DFT results

HSE predicts that the magnesium tungsten nitride Mg3WN4 in Pmn21 has a calculated smallest direct band-gap energy Eg,dir of 4.98 eV.
r2SCAN0 predicts that lithium tetrachloroaluminate in P21/c has a calculated smallest direct band-gap energy Eg,dir of 8.33 eV, a ρ of 1.98 g/cm3 and an E_compound − E_competing phases of -28 meV/atom.
HSE gives MgSc2ZrO6 in Ibca a calculated smallest direct band-gap energy Eg,dir of 5.89 eV and a calculated electronic band gap Eg with SOC included of 5.89 eV.
r²SCAN predicts that In2Al3N5 in P63mc has a calculated smallest direct band-gap energy Eg,dir of 1.02 eV.
HSE predicts that RbK7SrMgW4ReO20(AsO4) in P1 (spin-paired calculation) has a calculated smallest direct band-gap energy Eg,dir of 4.20 eV and a ρ of 3.94 g/cm3.
r²SCAN gives BaLaNbO5 in P21/c a calculated smallest direct band-gap energy Eg,dir of 4.11 eV.
HSE gives the silver copper aluminum sulfide AgCuAl2S4 in Pc a calculated smallest direct band-gap energy Eg,dir of 3.00 eV.
r²SCAN gives SrLa2ZnO5 in P4/mbm a calculated smallest direct band-gap energy Eg,dir of 3.20 eV.
r²SCAN predicts that the ruthenium tantalum oxide RuTaO5 in P21/c has a calculated smallest direct band-gap energy Eg,dir of 0.60 eV.
r2SCANh predicts that AgBI4 in I-4 has a calculated smallest direct band-gap energy Eg,dir of 4.05 eV, a ρ of 4.64 g/cm3 and an E_compound − E_competing phases of 7 meV/atom.
HSE predicts that the palladium hafnium oxide PdHf2O6 in Pnma has a calculated smallest direct band-gap energy Eg,dir of 3.76 eV and a ρ of 9.27 g/cm3.
r²SCAN predicts that Zn2HfGeO6 in Pbca has a calculated smallest direct band-gap energy Eg,dir of 3.12 eV.